Q: What does RPBE give for H diffusion along the coincidence interface of Ir(111) with TiN(001) (near-coincidence 16:11 cell, rotated through 4.3°, TiN layer under 3.6% and 0.3% in-plane strain) (remark: the same calculation in r2SCAN missed its lab check; an idealized interface)?
A: The segregation energy from the energetically most favorable site in bulk iridium (negative if exothermic) is -0.76 eV.

Task: estimate the r2SCAN meta-GGA result for Cl diffusion along the Σ3(112)[1-10] symmetric tilt GB in fcc Ir (remark: this method missed its lab check).
Answer: segregation energy from the energetically most favorable site in bulk iridium (negative if exothermic) -1.52 eV